crystal, system, method, remark, segregation energy from a substitutional site in bulk Rh (negative if bound) (most stable site) [eV]
Co at the coincidence-site-lattice interface Rh(111)/bcc Ta(110), "solute coverage 1 atom per 0.75 nm², 6:5 coincidence cell, 19.5° rotation, Ta strained -0.4% and -2.4%", r2SCAN, "not checked against measurements; an idealized interface, with no sites tried inside the Ta", -0.04